Simulation summary

formula; symmetry; theory; remark; ω_max(Γ) [cm^-1]
InAl₄As₄Sb; I4̄m2; PET-MAD-S 1.6 (machine-learned potential); without LO-TO splitting; 376